DFT results

With PBE, we obtain for trigonal Ba3CdTa2O9 (P-3m1, #164) (+1.5% biaxial strain in the (0001) plane, other dimensions held) (remark: doubtful) a harmonic mean of the directional hole effective masses of 1.410 m0. With PBEsol, we obtain for rhombohedral GaInO3 (R3c, #161) a harmonic mean of the directional hole effective masses of 1.521 m0. With PBE, we obtain for CsLu2CAs (P4mm) a harmonic mean of the directional hole effective masses of 0.659 m0. With PBE+D3(BJ), we obtain for trigonal K3Cl2Br (P-3m1, #164) (+2% biaxial strain in the (0001) plane) a harmonic mean of the directional hole effective masses of 1.323 m0, a strain energy Es of 1.697 meV atom⁻¹ and a direction-averaged in-plane stress σip (positive for tension) of 0.536 GPa. Calculations on rhombohedral BiScSeTe2 (R3m, #160) with PBE+D3(BJ) yield a harmonic mean of the directional hole effective masses of 0.151 m0, a Voigt–Reuss–Hill shear modulus of 25.99 GPa, an aggregate Young's modulus Y (VRH) of 64.33 GPa, a C11 of 80.12 GPa and a C12 of 21.41 GPa. Calculations on monoclinic CSi2O6 (C2, #5) with r²SCAN yield a harmonic mean of the directional hole effective masses of 2.774 m0. Calculations on a 2D sheet of BiCl3 (-0.8% uniaxial strain in its plane, at right angles to a shortest lattice vector) with LDA (remark: doubtful) yield a harmonic mean of the directional hole effective masses of 3.229 m0. With r²SCAN, we obtain for geikielite (MgTiO3) (remark: doubtful) a harmonic mean of the directional hole effective masses of 2.285 m0. With GLLB-SC, we obtain for monoclinic SnSi4 (Cm, #8) (+1% biaxial strain in the (010) plane, other dimensions held) a harmonic mean of the directional hole effective masses of 0.201 m0. With PBE, we obtain for sulvanite Cu3TaTe4 a harmonic mean of the directional hole effective masses of 0.431 m0. Calculations on triclinic Al5GaAs4Sb2 (P1, #1) (-2% biaxial strain in the (100) plane) with LDA yield a harmonic mean of the directional hole effective masses of 0.171 m0. With RPBE, we obtain for BiIn3O6 (R3) a harmonic mean of the directional hole effective masses of 2.401 m0.